Formula & Case & Functional & Remark & Result \\
\hline
Si(100) 2×1 with both atoms of every dimer bearing one H & etch step (*Si)2(*SiH)SiH + HF(g) → (*Si)2(*SiH)SiF + H2(g) (HF replacing H), in-plane supercell area: 1.18 nm2 & r2SCAN+rVV10 & - & r(Si-F) at the TS, bond formed 2.03 Å; H-H distance at the transition state (a bond that the reaction forms) 0.94 Å; F-H separation at the saddle point (bond broken in the reaction) 1.27 Å; Si-H separation at the saddle point (bond broken in the reaction) 1.72 Å; lower bound on the imaginary frequency of the transition state 971 cm-1 \\
amorphous SiO$_{2}$ with a surface concentration of 1.4 free –OH sites/nm² & etch step (*O)2SiF2 + HF(g) → (*O)SiF3 + *OH (HF breaking the Si-O back bond; once the site has reacted with 1 HF), site: Si, initial bonds: F 1.58 Å, F 1.58 Å, O 1.59 Å, O 1.60 Å, bond broken: 1.60 Å, cell area: 1.45 nm² & r2SCAN+rVV10 & one patch of a glass that a learned potential made; one site of one small amorphous model; the surface is metastable, as it has a lower form & Si-F distance at the transition state (a bond that the reaction forms) 1.90 Å; O-H distance at the transition state (a bond that the reaction forms) 1.16 Å; scissile F–H bond length in the transition structure 1.21 Å; scissile Si–O bond length in the transition structure 1.73 Å; lower bound on the imaginary frequency of the transition state 776 cm-1 \\